Task: estimate the SevenNet-l3i5 (machine-learned potential) result for FeNiO2 [C2/m] (+1% uniaxial strain along [010], other dimensions held) (remark: doubtful: it relaxed to a cell whose proportions differ from the given one's by over 8%).
Answer: E_strain 0.997 meV/atom and σ (uniaxial, tension positive) 3.138 GPa